DFT results

| Compound | System | Functional | Remark | Smallest-magnitude principal value of the ⁷³Ge hyperfine tensor [MHz] | Intermediate-magnitude principal value of the ⁷³Ge hyperfine tensor [MHz] | Germanium-73 hyperfine interaction along the principal axis of strongest coupling [MHz] |
|---|---|---|---|---|---|---|
| Ge | substitutional Cr dopant, at the measured lattice, charge -1, spin 3/2, about C3v symmetry, nucleus: Ge with 3 Ge at 2.43 Å and 1 Cr at 2.45 Å, 2.45 Å from the atom with the most spin | DFT-HSE06 | may be spin-contaminated; sensitive to the k-mesh; the isotropic part lacks core polarization | 12.1 | 12.1 | 14.1 |